Calculated properties

With PBEsol, we obtain for Cl_P in cubic indium(III) phosphide in F-43m (neutral, Cl relaxed off the site, like an interstitial beside a vacancy) (remark: rough, as an atom is too loosely held to be harmonic) a Cl–In stretching force constant for the 2 nearest In atoms among the neighbors of Cl and of its initial site of 2.6 eV/Å² and a k_stretch(Cl–In) for the 3rd–4th closest In to Cl among those adjacent to it or to its initial site of 0.7 eV/Å².